First-principles data

CaCdSn2P4 [I-4] by r²SCAN+D3(BJ)-ATM (remark: doubtful) → εs 12.0
Ca2CdO3 [P-3m1] by r²SCAN+D4 (remark: without LO-TO splitting) → highest-frequency Γ mode without LO–TO splitting 510 1/cm
monoclinic lutetium oxide [C2/m] by hybrid DFT (HSE06) → computed minimum direct band gap 5.511 eV; vs observed: Lu2O3 (Ia-3): band gap 5.5 eV
tetragonal Pb3Sn2SeTe4 [I4mm] by DFT (PBEsol) → V/N 31.5 Å³ per atom
monoclinic Cd2Si2P3Sb [C2] by DFT (r2SCAN) → D_calc 4.425 g/cc, mean distance to the closest neighbouring atom 2.372 Å, a 12.18 Å, b lattice parameter 5.809 Å, c-axis lattice parameter 5.923 Å, angle β between the conventional lattice vectors a and c 117.4 °
tetragonal ordered Hf0.5Ti0.5Mo [P4/mmm] by TPSS → density of states within about 0.2 eV of the Fermi energy 1.665 states/eV per atom, ⟨vF⟩ 3.782 10⁵ m/s
monoclinic Ag2LuBiTe4 [P2/m] by AM05 → V/N 27.8 Å³ per atom
tetragonal K2CdSnS4 [I-4] by PET-OMat-S+D3(BJ) (machine-learned potential) (remark: without LO-TO splitting) → highest-frequency Γ mode without LO–TO splitting 346 1/cm
hexagonal TaNi5 [P-62m] by hybrid DFT (HSE06) → lowest optical phonon frequency at Γ (imaginary shown as negative) 129.6 1/cm
tetragonal NaInS2 [I-42d] by DFT (PBEsol) → harmonic mean of the directional hole effective masses 0.637 m_e, isotropic shear modulus μ (Hill approximation) 8.82 GPa, VRH-averaged elastic modulus E 24.00 GPa, C11 58.15 GPa, C12 28.27 GPa
monoclinic Hf2TiN2 [C2/m] by PBEsol+DMFT → computed E_gap 0.00 eV
monoclinic Cs2LaBiTe4 [P2/m] by SG4 (remark: doubtful: it includes the strain energy of another functional's geometry) → E_form -0.97 eV/atom
monoclinic Hf2GeSiO8 [C2/m] by r²SCAN+rVV10 → E_form -2.99 eV/atom
tetragonal Rh3IrAl4 [P4/mmm] by DFT (PBEsol) → K0 221 GPa
trigonal Rh3Zn2Sb [P-3m1], uniaxially strained by +3% along [11-20] by DFT (PBEsol) (remark: without LO-TO splitting) → highest-frequency Γ mode without LO–TO splitting 213 1/cm
orthorhombic TaWNb2C4 [Pmm2] by HSE12s+SOC → computed E_gap 0.00 eV
rhombohedral MgAl2TiO6 [R3] by DFT (PBEsol) → computed minimum direct band gap 3.577 eV
RbH [P63/mmc], on the lattice of CsH by DFT (r2SCAN) → mean distance to the closest neighbouring atom 3.162 Å, average distance from the Rb site to its 6 nearest neighbors 3.162 Å
tetragonal indium niobate [I-4m2] by DFT (PBEsol) → E_form -2.23 eV/atom
CdZn4S5 [R3m] by DFT (PBEsol) → E_form -0.77 eV/atom
trigonal HfTi4S3Se7 [P3m1] by DFT (LDA) → computed E_gap 0.00 eV
tetragonal FeRh3Al2 [P4/mmm], uniaxially strained by +1.5% along [100] by DFT (r2SCAN) → magnetic moment per atom 0.73 μB per atom
Y2TiIn2 [Immm] by DFT (r2SCAN) (remark: doubtful: two programs disagree under PBEsol) → density of states within about 0.2 eV of the Fermi energy 0.472 states/eV per atom, maximum local spin moment 1.418 μB
monoclinic Al2SSe2 [C2/m] by r²SCAN+D3(BJ) (remark: without LO-TO splitting) → highest-frequency Γ mode without LO–TO splitting 461 1/cm